DFT results

Cd2Pd3Si (No. 166); HSE06; density of states N(E) averaged over approximately EF ± 0.4 eV 0.227 states/eV per atom; maximum phonon frequency at Γ (simulation cell) 405.0 cm⁻¹
ScCu4Cd (F-43m), -2.4% biaxial strain in the (110) plane; optPBE-vdW; V/N 14.5 A^3/atom
ordered Mg0.5Zn0.5S0.75Te0.25 (No. 38), -2.4% uniaxial strain along [010]; r²SCAN; first-shell Zn bond distance (max.) 2.574 Å; avg. transverse strain εT 0.742 %
ordered In0.5Ga0.5S0.5Se0.5 (No. 160), -1% biaxial strain in the (0001) plane; vdW-DF-cx; E_strained − E_unstrained 1.369 meV/atom; avg. in-plane stress (+ = tension) -0.958 GPa
Lu2VAsO8 (I-4m2); r²SCAN (remark: doubtful); hole effective mass mh* harmonically averaged over directions 5.665 m_e
NaLiPdF6 (P312); r²SCAN; calculated lowest direct band-gap energy E_dir 2.712 eV
Ca2Co4Ge4LuY (No. 12); PET-OMat-S (machine-learned potential); V/N 18.6 A^3/atom
AgSeTl (No. 62), on the lattice of AgTlTe; GGA-PBEsol; calculated E_gap 0.00 eV
Br2CdClRb (No. 11); WC; calculated E_gap 3.03 eV
C40 CrSi2; BLYP; lowest zone-center optical phonon frequency (negative if imaginary) 201.3 cm⁻¹
AsIr4Sb3Te4 (No. 8); GGA-PBEsol; bulk modulus 134 GPa
GaNY3 (No. 221); HISS; V/N 21.1 A^3/atom
AsBiMg2Sb2Sr4 (No. 6), on the lattice of Ba4Mg2BiAsSb2; GGA-PBEsol (remark: without LO-TO splitting); highest Γ-point phonon frequency 253 cm⁻¹
CuGe2NiY (No. 119); GGA-PBEsol; formation energy per atom -0.66 eV/atom
YHfPtPd (F-43m); GGA-PBEsol; bulk modulus 142 GPa
TiMoAuAl (Pmmm); GGA-PBEsol; formation energy per atom -0.40 eV/atom